crystal, system, theory, remark, result
Si₂H₆(a) → SiH₃SiH₂(a) + H(a) on the Ru(101̄5) surface with a preadsorbed silicon density of 5.9 atoms/nm², periodic surface cell of 1.35 square nanometres, optB88-vdW//rev-vdW-DF2, the same calculation in rev-vdW-DF2 missed its lab check on clean surfaces' barriers; an adsorbate has partly split; an adsorbed state may be short-lived; it may split as it lands, transition-state energy relative to the adsorbed reactant 0.03 eV
formation of AlH(CH₃)* and CH₃* from AlH(CH₃)₂* on the Al-terminated (110) face of Al₃Ti precoated with aluminum at 17.1 at./nm², periodic surface cell of 1.4 square nanometres, r²SCAN+rVV10//rev-vdW-DF2, "the same calculation in rev-vdW-DF2 missed its lab check on clean surfaces' barriers; the barrier may be too high, as the path starts above the reactants' lowest state", transition-state energy relative to the adsorbed reactant 0.33 eV; reverse Ea relative to isolated adsorbed products 0.19 eV; energy of the activated complex relative to the reactant in the gas phase -0.98 eV
reaction Rh(MeCp)(chd)* → Rh(cyclo[CH2CHCHCHCHCH])(MeCp)* + H* on Rh(100), "chd: 1,3-cyclohexadiene", r²SCAN+rVV10//rev-vdW-DF2, "the same calculation in rev-vdW-DF2 missed its lab check; an adsorbed state has a lower form, perhaps behind a barrier; a lower path, on which other bonds change too, may exist", transition-state energy relative to the adsorbed reactant 0.86 eV
dissociation of adsorbed CH₃OH into adsorbed CH₃O and H on (CH₃)₃CN-precovered Mo(110) (2.9 (CH₃)₃CN per nm²), periodic surface cell of 1.75 square nanometres, RPBE//rev-vdW-DF2, "the reactant is unbound in this method, so this means little", transition-state energy relative to the adsorbed reactant 0.29 eV
(CH₃)₂NNH₂* → CH₃N(CH₂)NH₂* + H* on EtCp-precovered Ir(111) (1.9 EtCp/nm²), periodic surface cell of 1.61 square nanometres, rev-vdW-DF2, this method missed its lab check on clean surfaces' barriers, transition-state energy relative to the adsorbed reactant 0.71 eV
SiF₂CH₃(a) → SiFCH₃(a) + F(a) on the Si-terminated (110) face of Mo₅Si₃, -, RPBE//rev-vdW-DF2, -, transition-state energy relative to the adsorbed reactant 0.43 eV
H₂O(ads) → OH(ads) + H(ads) on Al/Cu-terminated θ-CuAl₂(101), -, r²SCAN+rVV10//rev-vdW-DF2, the same calculation in rev-vdW-DF2 missed its lab check, transition-state energy relative to the adsorbed reactant 0.52 eV; energy of the activated complex relative to the reactant in the gas phase -0.15 eV
"elementary step Si₃H₈(ads) → SiH₃SiH₂SiH₂(ads) + H(ads) on CsCl-structured RuSi(110) terminated by both Ru and Si, at CO precoverage of 6.2 nm⁻²", periodic surface cell of 0.97 square nanometres, RPBE//rev-vdW-DF2, "it may split as it lands; the reactant is unbound in this method, so this means little", transition-state energy relative to the adsorbed reactant 0.65 eV
reaction Ni(tmeda)(C2H4)Cl* → Ni(tmeda)Cl* + C2H4* on Al-terminated NiAl(100), tmeda: tetramethylethylenediamine, rev-vdW-DF2, this method missed its lab check; a bond is so stretched that an adsorbate may be little more than its pieces; an earlier saddle may be higher; further bonds break past the saddle, transition-state energy relative to the adsorbed reactant 0.05 eV
Al(acac)(CH₃)₂* dissociating to Al(acac)(CH₃)* + CH₃* at Ni(111), acac: acetylacetonate, r²SCAN+rVV10//rev-vdW-DF2, the same calculation in rev-vdW-DF2 missed its lab check; a pose with a barely broken bond is lower; DFT didn't follow the whole path, transition-state energy relative to the adsorbed reactant 0.21 eV
dissociation of adsorbed SiH₃Cl into SiH₂Cl* and H* on Si-terminated MoSi₂(112) (tetragonal phase) bearing 9.7 CO per nm², periodic surface cell of 1.24 square nanometres, optB88-vdW//rev-vdW-DF2, "the same calculation in rev-vdW-DF2 missed its lab check on clean surfaces' barriers; the surface itself rearranges; the layer rearranges into a lower form than its reference; an adsorbed state may be short-lived; the layer has a lower arrangement that the search missed; counts from the reactant's rearranged layer; the top may be too high, as its layer is in a higher form than the reactant's; may include a further rebuilding of the surface; the top lies below the separated reactants or products", transition-state energy relative to the adsorbed reactant 1.36 eV
the reaction SiH3N(CH3)2* → N(CH3)2* + SiH3* on Si-terminated NiSi2(111) precovered with 8.7 Cl per nm², 1.15 nm² cell, r²SCAN+rVV10//rev-vdW-DF2, the same calculation in rev-vdW-DF2 missed its lab check on clean surfaces' barriers; the surface itself rearranges, transition-state energy relative to the adsorbed reactant 3.43 eV; energy of the activated complex relative to the reactant in the gas phase 3.05 eV
HCl* dissociation to Cl* + H* on Cl-precovered (8.6 nm⁻²) Al-terminated Al₃Ta(110), periodic surface cell of 1.4 square nanometres, optB88-vdW//rev-vdW-DF2, the same calculation in rev-vdW-DF2 missed its lab check on clean surfaces' barriers; the surface itself rearranges; the layer has a lower arrangement that the search missed; may include a further rebuilding of the surface, transition-state energy relative to the adsorbed reactant 0.81 eV
CH₃N(CH₂)CH₂CH₂N* → CH₂N(CH₂)CH₂CH₂N* + H* on Co/Si-terminated CoSi₂(110), -, rev-vdW-DF2, this method missed its lab check, transition-state energy relative to the adsorbed reactant 1.06 eV
reaction Al(CH3)(Cp)* → Al(Cp)* + CH3* on Al/Ru-terminated RuAl(110), -, optB88-vdW//rev-vdW-DF2, "the same calculation in rev-vdW-DF2 missed its lab check; an adsorbate's ring lies on the surface, and has nearly left its metal", transition-state energy relative to the adsorbed reactant 0.54 eV
the reaction HfH(Cp)* → HfH* + (Cp)* on Hf/N-terminated HfN(100), -, RPBE//rev-vdW-DF2, -, transition-state energy relative to the adsorbed reactant 2.12 eV
reaction AlH(dmap)* → Al(dmap)* + H* on Al/Cu-terminated η2-CuAl(001) (axes b < c < a), dmap: 1-dimethylamino-2-propoxide, RPBE//rev-vdW-DF2, -, transition-state energy relative to the adsorbed reactant 0.64 eV
reaction Al(C₂H₅)₃* → Al(C₂H₅)₂* + C₂H₅* on Al/Sc-terminated Al₃Sc(111) precovered with 2.5 (Cp) per nm², periodic surface cell of 2.03 square nanometres, RPBE//rev-vdW-DF2, "the surface itself rearranges; the reactant is unbound in this method, so this means little", transition-state energy relative to the adsorbed reactant 0.57 eV
the reaction SiH3N(CH3)2* → SiH2N(CH3)2* + H* on Si-terminated PtSi(011) (axes b < a < c) precovered with 17.7 Pt per nm², 1.58 nm² cell, r²SCAN+rVV10//rev-vdW-DF2, the same calculation in rev-vdW-DF2 missed its lab check on clean surfaces' barriers; an adsorbed state may be short-lived; it may split as it lands; the saddle has no imaginary mode on a rigid slab, transition-state energy relative to the adsorbed reactant 0.01 eV
reaction SiH3CH3* → CH3* + SiH3* on Si-terminated IrSi(011) (axes b < a < c) precovered with 4.4 PF3 per nm², periodic surface cell of 1.57 square nanometres, RPBE//rev-vdW-DF2, "the reactant is unbound in this method, so this means little", transition-state energy relative to the adsorbed reactant 2.90 eV
elementary step CHCHCCHCHCHC* + * → CCHCHCHC* + C₂H₂* on Pt(111), -, optB88-vdW//rev-vdW-DF2, the same calculation in rev-vdW-DF2 missed its lab check, transition-state energy relative to the adsorbed reactant 1.31 eV
the reaction Ni(CH2CHCH2)(Cp)* → Ni(CH2CHCH)(Cp)* + H* on Ni-terminated δ-Ni2Si(100) (axes b < a < c) precovered with 4.8 I per nm², 1.05 nm² cell, rev-vdW-DF2, "this method missed its lab check on clean surfaces' barriers; the barrier may be too high, as the path starts above the reactants' lowest state; the layer rearranges into a higher form than its reference, and a lower one may exist", transition-state energy relative to the adsorbed reactant 1.28 eV; energy of the activated complex relative to the reactant in the gas phase 0.44 eV
the reaction Ti(CH3)2* → Ti(CH2)(CH3)* + H* on Si/Ti-terminated C54-TiSi2(131) (axes a < b < c), -, rev-vdW-DF2, "this method missed its lab check; the barrier may be too low, as DFT didn't follow the whole path", transition-state energy relative to the adsorbed reactant 1.00 eV
decomposition of Al(CH₃)₂Cl* to Al(CH₃)₂* + Cl* over Al/Co-terminated CoAl(110) in the presence of coadsorbed CH₃ (6.6 nm⁻²), periodic surface cell of 0.91 square nanometres, rev-vdW-DF2, "this method missed its lab check on clean surfaces' barriers; the layer rearranges into a higher form than its reference, and a lower one may exist; an adsorbed state may be short-lived; the barrier may be too high, as the path starts above the reactants' lowest state; the saddle has no imaginary mode on a rigid slab", transition-state energy relative to the adsorbed reactant 0.81 eV; reverse Ea relative to isolated adsorbed products 0.69 eV
decomposition of SiH₂Cl₂* to SiH₂Cl* + Cl* over Co/Si-terminated CoSi(100) in the presence of coadsorbed CO (3.4 nm⁻²), periodic surface cell of 1.17 square nanometres, optB88-vdW//rev-vdW-DF2, "the same calculation in rev-vdW-DF2 missed its lab check on clean surfaces' barriers; the barrier may be too high, as the path starts above the reactants' lowest state", transition-state energy relative to the adsorbed reactant 0.70 eV; reverse Ea relative to isolated adsorbed products 0.82 eV; energy of the activated complex relative to the reactant in the gas phase -1.02 eV
reaction Ni(cyclo[CCHCHCHCH])(Cp)* → Ni(Cp)* + cyclo[CCHCHCHCH]* on Al-terminated Ni2Al3(10-11), -, RPBE//rev-vdW-DF2, "the barrier may be too low, as DFT didn't follow the whole path", transition-state energy relative to the adsorbed reactant 0.31 eV
reaction Ti(N(CH3)2)Cl2* → Ti(N(CH3)2)Cl* + Cl* on Si/Ti-terminated Ti5Si3(0001), -, r²SCAN+rVV10//rev-vdW-DF2, "the same calculation in rev-vdW-DF2 missed its lab check; run without spin, with rev-vdW-DF2's change with spin added; the program warned about an electronic state", transition-state energy relative to the adsorbed reactant 0.45 eV
"CHCHCH(ads) → C₂H₂(ads) + CH(ads) on NiSi(010) (Ni–Si termination, axis order b < a < c)", -, rev-vdW-DF2, "this method missed its lab check; the barrier may be too low, as DFT didn't follow the whole path", transition-state energy relative to the adsorbed reactant 0.92 eV
conversion of the ring species cyclo[CCH(O)CHCHCH]* to cyclo[CCHCHCHCH]* with release of O* onto Cu(111), -, rev-vdW-DF2, this method missed its lab check, transition-state energy relative to the adsorbed reactant 0.66 eV